According to r²SCAN, Zr2IrGa2 [P4/mbm] has a volume-normalized absorption cross section of a small nanosphere in water (400–700 nm) of 12 μm²/μm³ and a volume-normalized absorption cross section of a small nanosphere in water (700–1350 nm) of 5.0 μm²/μm³. According to r²SCAN, Mg6Pd2Ga [Immm] has a volume-normalized absorption cross section of a small nanosphere in water (400–700 nm) of 16 μm²/μm³ and a volume-normalized absorption cross section of a small nanosphere in water (700–1350 nm) of 2.5 μm²/μm³. According to r²SCAN, Sc4Au3Ga [R-3m] has a volume-normalized absorption cross section of a small nanosphere in water (400–700 nm) of 19 μm²/μm³ and a volume-normalized absorption cross section of a small nanosphere in water (700–1350 nm) of 10 μm²/μm³. At the r²SCAN level, Zr3NiIrPdAl3 [P-6] shows a volume-normalized absorption cross section of a small nanosphere in water (400–700 nm) of 13 μm²/μm³ and a volume-normalized absorption cross section of a small nanosphere in water (700–1350 nm) of 3.9 μm²/μm³.